{"compound": "BaCu2In", "space_group": "P63/mmc", "system": "(10-10) surface, 11.7 Å film", "method": "PBEsol", "E_surf [J/m²]": 1.0}
{"compound": "(1 1 0)-oriented tetragonal CrNbRuTa surface", "space_group": "P4mm, #99", "system": "10.9 Å thick layer", "method": "HSE06", "remark": "doubtful: the cells may be in different spin or electronic states, so their differences needn't come from the stated change", "density of states N(E) averaged over approximately EF ± 0.2 eV [states/eV per atom]": 0.530}